Simulation summary

HSE06 on r2SCAN geometries gives an In atom (with a share of the trapped electrons; neighbours O at 2.12, 2.16 and 2.28 Å; nearest metal Zn at 2.60 Å; 1.79 Å from the defect) at an O vacancy (charge 0; the missing O was bonded to 1 In and 2 Zn; nearest metals Zn at 1.6 Å, In at 1.8 Å, Zn at 2.1 Å, Zn at 3.8 Å and In at 4.0 Å) in low-density amorphous InGaZnO4 (5.24 g/cm³) (remark: such values missed their lab check, which had only other elements; a learned potential made the glass) a ¹¹⁵In quadrupolar coupling constant C_Q of -324 MHz and an EFG tensor asymmetry of 0.44.